Simulation summary

| formula | case | theory | remark | result |
|---|---|---|---|---|
| formation of neutral [Cr(OH)₂(H₂O)₃] and H⁺ from the [Cr(OH)(H₂O)₄]⁺ cation in water | - | ωB97M-V/C-PCM//B3LYP-D4 with no outer waters and a literature proton hydration energy | the same calculation in ωB97M-V/SMD missed its lab check | pKa value at 25 °C 9.4 |
| formation of neutral [Ni(OH)₃(H₂O)₃] and H⁺ from the [Ni(OH)₂(H₂O)₄]⁺ cation in water | - | r2SCAN-D4/SMD//B3LYP-D4 with 12 explicit outer waters | the same calculation in ωB97M-V/SMD missed its lab check; the method's mean absolute error on like measurements is 2.6 log units | pKa value at 25 °C 2.5 |
| acid ionization [Ta(C₆H₄O₂)(OH)₃(H₂O)](aq) ⇌ H⁺(aq) + [TaO(C₆H₄O₂)(OH)₂(H₂O)]⁻(aq) | ligand, in any protonation state: catecholate | ωB97M-V/SMD//B3LYP-D4 with no outer waters and a literature proton hydration energy | this method missed its lab check; the method's mean absolute error on like measurements is 4.1 log units | pKa value at 25 °C 3.9; standard molar Gibbs energy of reaction at 25 °C 22.4 kJ/mol |
| acid dissociation [Si(C₆H₅O₂)₂(OH)₂] ⇌ [Si(C₆H₄O₂)₂(OH)]⁻ + H₂O + H⁺ in aqueous solution | ligand, in any protonation state: catecholate | r2SCAN-D4/SMD//B3LYP-D4 with 12 explicit outer waters | the same calculation in ωB97M-V/SMD missed its lab check; the method's mean absolute error on like measurements is 2.6 log units | pKa value at 25 °C -3.1 |
| acid dissociation [RuO₃(OH)(H₂O)]⁻ ⇌ [RuO₃(OH)₂]²⁻ + H⁺ in aqueous solution | - | PBE0-D3(BJ)/SMD//B3LYP-D4 with no outer waters and a literature proton hydration energy | the same calculation in ωB97M-V/SMD missed its lab check; the method's mean absolute error on like measurements is 4.1 log units | pKa value at 25 °C 12.7 |
| formation of neutral [SnF(OH)(H₂O)₂] and H⁺ from the [SnF(H₂O)₃]⁺ cation in water | - | ωB97M-V/C-PCM//B3LYP-D4 with no outer waters and a literature proton hydration energy | the same calculation in ωB97M-V/SMD missed its lab check | pKa value at 25 °C -1.4 |
| [Pd(NH₃)(H₂O)₃]²⁺(aq) ⇌ [Pd(NH₃)(OH)(H₂O)₂]⁺(aq) + H⁺(aq) | - | r2SCAN-D4/SMD//B3LYP-D4 with no outer waters and a literature proton hydration energy | the same calculation in ωB97M-V/SMD missed its lab check; the method's mean absolute error on like measurements is 4.0 log units | pKa value at 25 °C -0.4 |
| acid ionization [Si(OH)₄](aq) ⇌ H⁺(aq) + [SiO(OH)₃]⁻(aq) | - | PBE0-D3(BJ)/SMD//B3LYP-D4 with no outer waters and a literature proton hydration energy | the same calculation in ωB97M-V/SMD missed its lab check; the method's mean absolute error on like measurements is 4.1 log units | pKa value at 25 °C 14.9 |
| acid dissociation [MoO₂Cl₂(OH)(H₂O)]⁻ ⇌ [MoO₃Cl₂(H₂O)]²⁻ + H⁺ in aqueous solution | - | r2SCAN-D4/SMD//B3LYP-D4 with 12 explicit outer waters | the same calculation in ωB97M-V/SMD missed its lab check; the method's mean absolute error on like measurements is 2.6 log units | pKa value at 25 °C 0.2 |
| the aqueous equilibrium [SbF(OH)5]⁻ ⇌ [SbOF(OH)4]²⁻ + H⁺ | - | ωB97M-V/SMD//B3LYP-D4 with 12 explicit outer waters | this method missed its lab check; the method's mean absolute error on like measurements is 1.6 log units | pKa value at 25 °C 12.2; standard molar Gibbs energy of reaction at 25 °C 69.5 kJ/mol |
| conversion of aqueous [Cr(H₂O)₆]²⁺ to [Cr(OH)(H₂O)₄]⁺ and H⁺ accompanied by loss of one H₂O | - | PBE0-D3(BJ)/SMD//B3LYP-D4 with 12 explicit outer waters | the same calculation in ωB97M-V/SMD missed its lab check; the method's mean absolute error on like measurements is 2.2 log units | pKa value at 25 °C 3.4 |
| the aqueous equilibrium [WO(O2)2(OH)(H2O)]⁻ ⇌ [WO(O2)2(OH)2]²⁻ + H⁺ | ligand, in any protonation state: peroxide | PBE0-D3(BJ)/SMD//B3LYP-D4 with 12 explicit outer waters | the same calculation in ωB97M-V/SMD missed its lab check; the method's mean absolute error on like measurements is 2.2 log units | pKa value at 25 °C 8.9 |
| acid dissociation [TeOF(OH)₄]⁻ ⇌ [TeO₂F(OH)₃]²⁻ + H⁺ in aqueous solution | - | ωB97M-V/SMD//B3LYP-D4 with 12 explicit outer waters | this method missed its lab check; the method's mean absolute error on like measurements is 1.6 log units | pKa value at 25 °C 7.7; standard molar Gibbs energy of reaction at 25 °C 43.7 kJ/mol |
| deprotonation of aqueous [MnCl₂(H₂O)₄] to give [MnCl₂(OH)(H₂O)]⁻, 2 H₂O and H⁺ | - | ωB97M-V/SMD//B3LYP-D4 with no outer waters and a literature proton hydration energy | this method missed its lab check; the method's mean absolute error on like measurements is 4.1 log units | pKa value at 25 °C 9.2; standard molar Gibbs energy of reaction at 25 °C 52.5 kJ/mol |
| acid ionization [Zn(SO₄)(H₂O)₅](aq) ⇌ H⁺(aq) + [Zn(SO₄)(OH)(H₂O)₄]⁻(aq) | ligand, in any protonation state: sulfate | ωB97M-V/C-PCM//B3LYP-D4 with no outer waters and a literature proton hydration energy | the same calculation in ωB97M-V/SMD missed its lab check | pKa value at 25 °C 10.5 |
| reaction C₇H₇N₂⁺(aq) ⇌ C₇H₆N₂(aq) + H⁺(aq) | ligand, in any protonation state: benzimidazole | PBE0-D3(BJ)/SMD//B3LYP-D4 with no outer waters and a literature proton hydration energy | the same calculation in ωB97M-V/SMD missed its lab check; the method's mean absolute error on like measurements is 3.8 log units | pKa value at 25 °C 5.4 |
| the aqueous equilibrium [Zn(C6H5N3)(H2O)5]²⁺ ⇌ [Zn(C6H4N3)(H2O)5]⁺ + H⁺ | ligand, in any protonation state: benzotriazole | ωB97M-V/C-PCM//B3LYP-D4 with no outer waters and a literature proton hydration energy | the same calculation in ωB97M-V/SMD missed its lab check | pKa value at 25 °C 1.6 |
| the aqueous equilibrium [MoO2(C6H7O7)(OH)] ⇌ [MoO2(C6H6O7)(OH)]⁻ + H⁺ | ligand, in any protonation state: citrate | PBE0-D3(BJ)/SMD//B3LYP-D4 with 12 explicit outer waters | the same calculation in ωB97M-V/SMD missed its lab check; the method's mean absolute error on like measurements is 2.2 log units | pKa value at 25 °C -0.5 |
| [Pt(OH)₂(H₂O)₄]²⁺(aq) ⇌ [Pt(OH)₃(H₂O)₃]⁺(aq) + H⁺(aq) | - | r2SCAN-D4/SMD//B3LYP-D4 with no outer waters and a literature proton hydration energy | the same calculation in ωB97M-V/SMD missed its lab check; the method's mean absolute error on like measurements is 4.0 log units | pKa value at 25 °C -8.1 |
| aqueous equilibrium [CdCl3(H2O)3]⁻ ⇌ [CdCl3(OH)]²⁻ + 2 H2O + H⁺ | - | ωB97M-V/SMD//B3LYP-D4 with no outer waters and a literature proton hydration energy | this method missed its lab check; the method's mean absolute error on like measurements is 4.1 log units | pKa value at 25 °C 9.0; standard molar Gibbs energy of reaction at 25 °C 51.1 kJ/mol |
| acid dissociation [Co(OH)₂(H₂O)₄] ⇌ [Co(OH)₃(H₂O)₂]⁻ + H₂O + H⁺ in aqueous solution | - | ωB97M-V/SMD//B3LYP-D4 with 12 explicit outer waters | this method missed its lab check; the method's mean absolute error on like measurements is 1.6 log units | pKa value at 25 °C 11.8; standard molar Gibbs energy of reaction at 25 °C 67.2 kJ/mol |
| formation of [SbF₂(OH)₃]²⁻ and H⁺ from [SbF₂(OH)₂]⁻ and H₂O in water | - | ωB97M-V/SMD//B3LYP-D4 with 12 explicit outer waters | this method missed its lab check; the method's mean absolute error on like measurements is 1.6 log units; a species often fell apart among outer waters | pKa value at 25 °C 11.9; standard molar Gibbs energy of reaction at 25 °C 67.9 kJ/mol |
| acid dissociation [Ge(H₃SiO₄)(OH)₄]⁻ ⇌ [Ge(H₂SiO₄)(OH)₄]²⁻ + H⁺ in aqueous solution | ligand, in any protonation state: silicate | PBE0-D3(BJ)/SMD//B3LYP-D4 with 12 explicit outer waters | the same calculation in ωB97M-V/SMD missed its lab check; the method's mean absolute error on like measurements is 2.2 log units | pKa value at 25 °C 9.3 |
| [Fe(C₂H₃N₃)(H₂O)₅]²⁺(aq) ⇌ [Fe(C₂H₂N₃)(H₂O)₅]⁺(aq) + H⁺(aq) | ligand, in any protonation state: 1,2,4-triazole | ωB97M-V/SMD//B3LYP-D4 with 12 explicit outer waters | this method missed its lab check; the method's mean absolute error on like measurements is 1.6 log units | pKa value at 25 °C 8.6; standard molar Gibbs energy of reaction at 25 °C 48.9 kJ/mol |